Relaxed structures from a DFT study of O on As's site at the Al core of the 30° Shockley partial in AlAs (F-43m)

They can include metastable forms and reference structures, such as a clean host or a free molecule. Learned potentials proposed many of the starting structures, and made any amorphous part.

The defect in the dipole's cell (Al288As287O, charge +3), relaxed in r2SCAN:
576
Lattice="21.4726 -19.6914 0.9582 20.3661 19.6914 -0.876 0 0 16.0645" pbc="T T T"
As 12.509 9.409 -0.378
Al 14.84 10.231 -0.274
Al 28.77 10.236 -0.308
As 14.861 12.716 -0.263
As 17.218 6.143 -0.205
As 24.19 6.136 -0.164
Al 19.541 6.953 -0.169
Al 26.494 6.96 -0.219
As 19.511 9.412 -0.193
As 26.465 9.41 -0.23
Al 21.832 10.225 -0.184
As 21.829 12.684 -0.156
Al 17.202 13.52 -0.185
Al 24.145 13.499 -0.182
As 21.954 2.859 -0.079
Al 17.289 3.687 -0.131
Al 24.256 3.682 -0.101
As 17.241 15.991 -0.115
As 24.162 15.957 -0.109
Al 19.59 16.815 -0.072
Al 15.243 0.416 0.045
As 12.996 -0.459 0.13
As 19.785 -0.409 0.06
Al 22.095 0.406 0.052
Al 19.912 -2.863 0.173
Al 26.925 -2.871 0.242
Al 13.017 -2.92 0.281
As 29.335 -6.97 0.389
As 31.68 -3.635 0.388
Al 10.743 -6.3 0.465
Al 31.658 -6.132 0.483
As 10.777 -3.891 0.47
As 8.402 -7.016 0.594
Al 6.098 -2.905 0.706
Al 34.008 -2.853 0.745
As 6.136 -0.432 0.845
As 34.31 -0.375 0.892
Al 3.897 0.441 0.948
As 41.198 -0.409 1.026
Al 38.895 0.44 1.062
As 4.229 2.882 1.201
Al 6.593 3.677 1.271
Al 34.601 3.808 1.423
As 6.649 6.138 1.373
Al 32.253 0.673 1.488
As 34.595 6.237 1.495
Al 8.996 6.917 1.556
Al 11.34 10.238 1.61
As 11.439 2.815 1.666
As 32.284 3.045 1.659
As 13.706 6.134 1.709
Al 29.957 7.008 1.668
As 16.014 9.425 1.748
As 29.945 9.449 1.683
As 9.588 -0.612 1.757
Al 13.765 3.673 1.787
Al 27.706 3.702 1.832
As 20.71 6.137 1.848
As 27.667 6.151 1.783
Al 16.035 6.956 1.785
Al 23.024 6.952 1.842
As 22.991 9.408 1.823
Al 18.344 10.234 1.807
Al 25.304 10.223 1.787
As 18.351 12.701 1.828
As 25.295 12.677 1.812
As 18.466 2.863 1.899
As 25.426 2.857 1.912
Al 20.78 3.68 1.916
Al 20.68 13.513 1.856
As 20.718 15.976 1.931
Al 23.045 16.805 1.92
Al 25.607 0.408 2.038
As 16.32 -0.411 2.107
As 23.301 -0.418 2.061
As 30.222 -0.416 2.101
Al 11.784 0.401 2.057
Al 18.625 0.412 2.066
As 18.749 -16.802 2.18
Al 21.078 -15.978 2.153
As 21.143 -13.52 2.24
As 21.094 -3.683 2.188
Al 16.445 -2.866 2.213
Al 23.41 -2.873 2.195
Al 16.547 -12.658 2.295
Al 23.47 -12.706 2.252
As 16.538 -10.213 2.327
As 23.493 -10.244 2.283
Al 18.855 -9.404 2.283
Al 25.821 -9.436 2.329
As 18.83 -6.951 2.269
As 25.818 -6.97 2.303
Al 21.148 -6.14 2.254
As 14.145 -3.698 2.309
As 28.118 -3.689 2.289
Al 14.184 -6.154 2.351
Al 28.143 -6.162 2.376
Al 9.56 -3.013 2.395
Al 30.446 -2.885 2.351
As 30.49 -10.292 2.471
Al 11.893 -9.43 2.469
As 11.881 -6.989 2.498
As 32.831 -6.966 2.516
Al 7.239 -6.207 2.613
Al 35.162 -6.158 2.695
As 7.249 -3.757 2.666
As 35.208 -3.673 2.748
Al 7.483 0.409 2.735
Al 37.569 -2.878 2.865
As 2.801 -0.422 2.955
Al 0.509 0.425 2.999
Al 35.48 0.49 3.047
As 37.735 -0.413 3.062
As 7.811 2.817 3.266
As 35.67 2.916 3.41
Al 33.445 7.012 3.535
Al 10.185 3.58 3.607
As 10.178 6.065 3.592
As 12.509 9.404 3.639
Al 31.085 3.805 3.689
As 31.124 6.229 3.67
Al 12.508 6.924 3.695
Al 14.838 10.231 3.745
Al 28.78 10.243 3.705
As 14.949 2.855 3.835
As 17.213 6.136 3.807
As 24.196 6.136 3.849
Al 19.537 6.953 3.846
Al 26.499 6.964 3.797
As 19.509 9.416 3.819
As 26.473 9.416 3.784
Al 21.832 10.231 3.831
As 14.855 12.709 3.753
Al 17.192 13.515 3.838
Al 24.156 13.512 3.833
As 21.959 2.858 3.934
As 28.849 2.892 3.863
Al 17.28 3.675 3.886
Al 24.258 3.682 3.916
As 21.835 12.694 3.856
As 17.234 15.981 3.916
As 24.2 15.977 3.903
Al 19.574 16.807 3.952
As 19.821 -0.415 4.067
As 26.74 -0.431 4.092
Al 15.094 0.408 4.082
Al 22.122 0.406 4.058
Al 28.998 0.46 4.066
As 22.206 -16.81 4.158
Al 17.629 -15.958 4.207
Al 24.545 -15.987 4.173
As 17.616 -3.69 4.217
As 24.586 -3.696 4.226
Al 19.923 -2.87 4.187
As 12.753 -0.427 4.192
As 17.672 -13.505 4.291
As 24.62 -13.528 4.263
Al 19.995 -12.69 4.256
Al 26.955 -12.722 4.329
As 26.988 -10.255 4.349
As 20.004 -10.233 4.289
Al 15.38 -9.415 4.35
Al 22.327 -9.422 4.287
As 15.358 -6.966 4.342
As 22.311 -6.963 4.27
Al 24.634 -6.158 4.297
Al 17.668 -6.144 4.279
Al 12.959 -2.88 4.302
Al 26.905 -2.888 4.267
As 13.071 -10.245 4.439
As 29.332 -6.972 4.406
As 31.683 -3.638 4.411
Al 29.322 -9.453 4.455
Al 10.687 -6.14 4.49
Al 31.658 -6.136 4.498
As 10.644 -3.652 4.5
As 8.396 -6.997 4.608
Al 6.162 -2.901 4.717
Al 34.036 -2.883 4.77
As 6.399 -0.434 4.813
Al 4.052 0.409 4.938
As 34.294 -0.408 5.062
As 41.169 -0.42 5.062
Al 38.889 0.438 5.116
As 4.249 2.863 5.209
Al 6.604 3.664 5.27
As 6.654 6.129 5.377
Al 34.595 3.784 5.469
As 34.594 6.217 5.528
Al 32.244 0.667 5.631
Al 8.998 6.914 5.565
Al 11.34 10.235 5.624
As 11.396 2.784 5.705
As 32.27 3.043 5.687
As 13.695 6.112 5.728
Al 29.956 7.005 5.703
As 29.945 9.445 5.699
Al 13.742 3.646 5.812
As 27.662 6.158 5.806
Al 16.029 6.938 5.799
As 16.016 9.404 5.757
As 22.99 9.404 5.835
Al 18.343 10.228 5.824
Al 25.303 10.216 5.801
As 18.353 12.696 5.845
As 25.289 12.669 5.828
As 18.472 2.863 5.912
As 25.414 2.856 5.937
Al 20.786 3.678 5.932
Al 27.69 3.712 5.878
As 20.712 6.134 5.86
Al 23.026 6.948 5.857
Al 20.681 13.513 5.87
As 20.721 15.977 5.945
Al 23.047 16.81 5.926
As 16.341 -0.418 6.061
As 23.269 -0.424 6.095
As 30.183 -0.422 6.113
Al 18.641 0.41 6.05
Al 25.564 0.405 6.089
As 18.731 -16.803 6.209
Al 21.061 -15.978 6.176
As 21.085 -3.69 6.21
Al 16.445 -2.873 6.213
Al 23.398 -2.879 6.217
As 21.134 -13.521 6.258
Al 16.543 -12.67 6.319
Al 23.46 -12.703 6.269
As 23.487 -10.243 6.299
Al 18.85 -9.411 6.303
Al 25.815 -9.439 6.346
As 18.824 -6.957 6.291
As 25.811 -6.974 6.32
Al 14.188 -6.163 6.35
Al 21.141 -6.147 6.273
As 14.146 -3.709 6.285
As 28.107 -3.695 6.309
Al 11.659 0.386 6.273
As 16.533 -10.222 6.351
Al 11.896 -9.446 6.447
As 11.884 -7.004 6.441
Al 28.137 -6.167 6.391
Al 30.433 -2.887 6.362
As 30.49 -10.296 6.484
As 32.83 -6.97 6.533
Al 7.233 -6.22 6.638
Al 9.532 -3.01 6.63
Al 35.162 -6.164 6.712
As 7.226 -3.774 6.715
As 35.206 -3.683 6.794
Al 37.564 -2.879 6.895
As 2.811 -0.413 6.917
Al 0.505 0.421 6.999
Al 7.355 0.432 6.951
As 37.722 -0.417 7.111
As 9.534 -0.605 7.25
Al 35.454 0.455 7.234
As 7.773 2.85 7.299
As 35.651 2.899 7.463
Al 10.162 3.595 7.636
As 10.169 6.074 7.609
Al 33.435 7.025 7.561
As 31.125 6.211 7.696
Al 12.505 6.92 7.71
As 12.51 9.398 7.651
Al 28.771 10.231 7.721
As 14.876 12.675 7.748
As 14.971 2.856 7.848
Al 31.101 3.774 7.753
As 17.218 6.141 7.824
Al 26.494 6.958 7.824
As 19.511 9.411 7.834
As 26.465 9.408 7.803
Al 14.846 10.204 7.755
Al 21.832 10.223 7.846
Al 24.145 13.498 7.847
As 28.85 2.888 7.883
Al 17.291 3.685 7.899
Al 24.258 3.678 7.946
As 24.191 6.132 7.87
Al 19.542 6.951 7.86
As 21.828 12.683 7.87
Al 17.203 13.514 7.859
As 17.243 15.986 7.943
As 24.161 15.956 7.917
As 21.955 2.855 7.958
Al 19.587 16.814 7.972
As 19.787 -0.412 8.095
As 26.747 -0.425 8.112
Al 15.245 0.415 8.076
Al 22.098 0.402 8.092
Al 29.017 0.456 8.109
As 22.205 -16.815 8.171
Al 17.605 -15.972 8.242
Al 24.547 -15.992 8.179
As 17.599 -3.683 8.236
As 24.581 -3.699 8.242
Al 19.91 -2.867 8.206
As 12.997 -0.46 8.16
As 17.669 -13.517 8.314
As 24.619 -13.533 8.271
Al 19.989 -12.697 8.276
Al 26.958 -12.735 8.339
As 20.003 -10.239 8.306
Al 22.324 -9.426 8.305
As 22.309 -6.967 8.287
Al 24.629 -6.159 8.313
Al 17.657 -6.14 8.297
Al 13.017 -2.921 8.312
Al 26.894 -2.882 8.283
As 26.987 -10.265 8.363
Al 15.369 -9.409 8.368
As 15.342 -6.957 8.361
As 29.33 -6.978 8.421
As 31.678 -3.636 8.421
As 13.052 -10.219 8.457
Al 29.32 -9.46 8.469
Al 10.742 -6.301 8.493
Al 31.654 -6.134 8.507
As 10.777 -3.892 8.498
As 8.402 -7.019 8.621
Al 6.096 -2.905 8.734
Al 34.018 -2.835 8.79
As 6.133 -0.433 8.872
Al 3.893 0.439 8.974
As 41.163 -0.41 9.098
Al 38.842 0.422 9.181
As 4.227 2.88 9.23
As 34.32 -0.419 9.261
Al 6.59 3.674 9.3
As 6.646 6.134 9.405
Al 34.544 3.774 9.508
As 34.593 6.213 9.543
Al 8.993 6.909 9.587
Al 11.337 10.219 9.637
As 11.439 2.813 9.697
As 32.262 2.969 9.719
As 13.707 6.13 9.741
Al 29.956 7.015 9.716
As 29.944 9.455 9.715
As 9.587 -0.613 9.782
Al 13.765 3.67 9.819
As 27.668 6.151 9.826
Al 16.037 6.946 9.818
As 16.019 9.411 9.782
Al 18.348 10.222 9.839
Al 25.304 10.223 9.819
As 25.295 12.677 9.841
As 18.466 2.864 9.932
Al 27.719 3.699 9.914
As 20.71 6.135 9.879
Al 23.024 6.95 9.876
As 22.991 9.407 9.853
As 18.361 12.687 9.861
Al 20.687 13.507 9.888
As 25.432 2.857 9.962
Al 20.781 3.679 9.952
As 20.731 15.968 9.961
Al 23.055 16.802 9.951
As 16.32 -0.411 10.14
As 23.294 -0.418 10.114
As 30.196 -0.404 10.109
Al 11.783 0.399 10.087
Al 18.626 0.412 10.1
Al 25.598 0.407 10.119
As 18.729 -16.816 10.234
Al 21.061 -15.987 10.194
As 21.09 -3.686 10.223
Al 16.445 -2.866 10.245
Al 23.404 -2.874 10.235
As 21.134 -13.528 10.274
Al 16.537 -12.67 10.335
Al 23.462 -12.712 10.284
As 23.486 -10.251 10.315
Al 18.851 -9.409 10.317
As 18.828 -6.955 10.302
As 25.806 -6.979 10.334
Al 21.144 -6.143 10.288
As 14.144 -3.698 10.34
As 28.091 -3.702 10.322
Al 30.392 -2.845 10.329
As 16.535 -10.221 10.362
Al 25.813 -9.444 10.359
Al 14.184 -6.154 10.381
Al 28.128 -6.17 10.398
Al 9.559 -3.013 10.424
Al 32.396 0.607 10.371
As 30.486 -10.302 10.502
Al 11.893 -9.429 10.492
As 11.88 -6.988 10.525
As 32.828 -6.985 10.541
Al 7.239 -6.208 10.641
Al 35.183 -6.249 10.707
As 7.248 -3.758 10.694
As 35.261 -3.762 10.728
Al 7.485 0.409 10.762
Al 37.597 -2.864 10.934
As 2.816 -0.425 10.987
Al 0.527 0.422 11.033
As 37.626 -0.4 11.21
As 7.812 2.816 11.295
Al 35.319 0.473 11.546
As 35.652 2.921 11.495
Al 10.185 3.577 11.639
As 10.178 6.062 11.624
Al 33.435 7.041 11.559
Al 31.157 3.823 11.741
As 31.124 6.25 11.712
Al 12.508 6.918 11.727
As 12.51 9.398 11.67
Al 28.779 10.251 11.736
As 17.212 6.134 11.844
Al 26.5 6.968 11.834
As 26.472 9.42 11.818
Al 14.844 10.208 11.783
As 14.869 12.684 11.79
As 14.948 2.855 11.868
As 28.91 2.872 11.907
Al 17.279 3.675 11.92
As 24.196 6.138 11.885
Al 19.537 6.949 11.879
As 19.512 9.411 11.853
Al 21.834 10.227 11.863
As 21.841 12.69 11.888
Al 17.208 13.493 11.871
Al 24.16 13.51 11.865
As 17.267 15.958 11.95
As 24.207 15.975 11.934
As 21.96 2.861 11.972
Al 24.262 3.684 11.957
Al 19.603 16.799 11.984
As 19.82 -0.412 12.105
Al 15.091 0.408 12.114
Al 22.12 0.409 12.104
Al 29.106 0.416 12.145
As 22.213 -16.813 12.188
Al 24.549 -15.988 12.203
Al 19.924 -2.866 12.223
As 12.751 -0.426 12.223
As 26.796 -0.411 12.156
Al 17.613 -15.967 12.262
As 17.67 -13.51 12.329
As 24.619 -13.529 12.294
Al 19.992 -12.691 12.29
As 20.005 -10.232 12.322
Al 22.328 -9.42 12.32
As 22.314 -6.96 12.304
Al 24.637 -6.152 12.331
Al 17.67 -6.139 12.312
As 17.617 -3.685 12.25
As 24.594 -3.69 12.262
Al 12.958 -2.878 12.333
Al 26.91 -2.867 12.307
Al 26.954 -12.725 12.361
As 26.983 -10.259 12.381
Al 15.382 -9.405 12.379
As 15.36 -6.957 12.373
As 29.309 -6.987 12.434
As 31.603 -3.668 12.42
As 13.071 -10.221 12.466
Al 29.316 -9.467 12.487
Al 31.632 -6.186 12.519
Al 10.687 -6.136 12.518
As 10.643 -3.649 12.53
As 8.395 -6.991 12.639
Al 33.987 -3.42 12.714
Al 6.168 -2.902 12.748
As 6.415 -0.436 12.843
Al 4.073 0.41 12.964
Al 32.756 0.662 13.009
As 41.209 -0.43 13.099
Al 38.937 0.423 13.145
As 4.257 2.865 13.238
O 34.576 0.239 13.303
Al 6.609 3.666 13.301
As 6.658 6.131 13.409
Al 34.577 3.894 13.497
As 34.601 6.305 13.559
Al 9.001 6.915 13.597
As 11.396 2.784 13.739
As 32.339 2.985 13.709
Al 29.953 7.026 13.726
As 29.943 9.463 13.732
Al 11.343 10.232 13.655
Al 13.741 3.646 13.846
As 13.695 6.113 13.762
As 27.667 6.155 13.836
Al 16.029 6.938 13.837
As 16.016 9.405 13.803
Al 25.303 10.22 13.834
As 18.469 2.865 13.946
Al 27.721 3.703 13.886
As 20.71 6.137 13.895
Al 23.024 6.951 13.889
As 22.99 9.406 13.87
Al 18.347 10.22 13.858
As 18.361 12.685 13.881
As 25.29 12.672 13.863
Al 20.688 13.506 13.903
As 25.433 2.861 13.971
Al 20.783 3.681 13.964
As 20.735 15.969 13.98
Al 23.06 16.807 13.959
As 16.337 -0.416 14.094
As 23.288 -0.415 14.134
As 30.571 -0.332 14.102
Al 18.636 0.412 14.084
Al 25.59 0.41 14.123
As 18.76 -16.809 14.238
Al 21.078 -15.971 14.205
As 21.094 -3.681 14.244
Al 16.445 -2.87 14.245
As 21.143 -13.514 14.289
Al 23.468 -12.695 14.301
Al 16.557 -12.637 14.348
As 23.495 -10.234 14.331
Al 18.861 -9.395 14.335
As 18.833 -6.943 14.324
Al 21.15 -6.137 14.306
As 14.145 -3.704 14.318
As 28.148 -3.663 14.333
Al 23.408 -2.87 14.251
Al 11.658 0.387 14.307
As 16.545 -10.194 14.382
Al 25.823 -9.427 14.379
As 25.826 -6.958 14.352
Al 14.189 -6.157 14.381
Al 28.153 -6.141 14.426
Al 30.464 -2.789 14.408
As 30.492 -10.294 14.517
Al 11.894 -9.431 14.476
As 11.883 -6.992 14.473
As 32.828 -6.966 14.562
Al 7.234 -6.218 14.672
Al 35.169 -6.179 14.738
Al 9.533 -3.01 14.664
As 7.227 -3.772 14.75
As 35.212 -3.647 14.796
Al 37.598 -2.854 14.89
As 2.845 -0.417 14.944
Al 35.431 0.565 14.903
Al 0.551 0.425 15.017
Al 7.358 0.434 14.986
As 37.679 -0.39 15.087
As 9.535 -0.605 15.288
As 7.774 2.853 15.333
As 35.685 2.951 15.445
As 10.171 6.078 15.643
Al 33.43 7.064 15.585
Al 10.163 3.598 15.669
Al 31.133 3.788 15.69
As 31.131 6.224 15.709
Al 12.506 6.927 15.743
As 14.97 2.858 15.881
As 28.889 2.881 15.897
Al 29.143 0.439 16.017
As 26.835 -0.413 16.119
As 22.224 -16.81 16.198
Al 24.561 -15.987 16.21
Al 17.638 -15.944 16.253
As 17.684 -13.493 16.338
As 24.626 -13.527 16.302
Al 20.003 -12.681 16.306
As 20.014 -10.225 16.337
Al 22.335 -9.415 16.338
As 22.322 -6.955 16.319
Al 17.66 -6.133 16.329
Al 24.644 -6.147 16.346
As 17.601 -3.678 16.268
As 24.605 -3.685 16.273
Al 26.964 -12.729 16.372
As 26.992 -10.258 16.395
Al 15.373 -9.396 16.399
As 15.345 -6.946 16.393
As 13.051 -10.189 16.492
Al 29.324 -9.453 16.503
